Calculated properties

When an In atom (bonded to 5 O at 2.05 to 2.23 Å) in amorphous In-Ga oxide (In:Ga = 2:1) (defect-free, quenched sample 3) is calculated with LAK on r2SCAN geometries (remark: such values missed their lab check, which had only other elements; a learned potential made the glass), the C_Q(¹¹⁵In) is 102 MHz.
When an In atom (bonded to 6 O; 3.70 Å from the defect) at interstitial H (charge -1; as a hydroxyl; nearest metals Zn at 2.5 Å, Zn at 2.7 Å, In at 2.7 Å, In at 3.0 Å and In at 3.0 Å) in non-crystalline In-Zn oxide of metal composition In:Zn = 2:1 is calculated with HSE06 on r2SCAN geometries (remark: such values missed their lab check, which had only other elements; a learned potential made the glass; the structure isn't a minimum in HSE06; it may ionize in a larger cell; metals trap two of the electrons, and in HSE06 such forms are almost never as stable as charge +1; includes a lasting rearrangement of the glass; the sign means little, as η is near 1), the C_Q(¹¹⁵In) is -139 MHz.
When an In atom (bonded to 5 O and 1 H; to 6 O without the defect; 2.14 Å from the defect) at an O vacancy holding one H (charge +1; as H on metal; the missing O was bonded to 3 In; nearest metals In at 1.9 Å, In at 2.0 Å, In at 2.1 Å, In at 3.6 Å and In at 3.7 Å) in non-crystalline In-Zn oxide of metal composition In:Zn = 5:1 is calculated with LAK on r2SCAN geometries (remark: such values missed their lab check, which had only other elements; a learned potential made the glass), the C_Q(¹¹⁵In) is 228 MHz.
We ran r²SCAN on an In atom (bonded to 5 O; 3.59 Å from the defect) at interstitial H (charge +1; as a hydroxyl; nearest metals In at 2.6 Å, In at 2.7 Å, In at 2.7 Å, Ga at 2.8 Å and In at 3.0 Å) in amorphous In-Ga-Zn oxide (In:Ga:Zn = 3:2:1) (remark: such values missed their lab check, which had only other elements; a learned potential made the glass) and found that its C_Q(¹¹⁵In) is -182 MHz and its quadrupolar asymmetry is 0.82.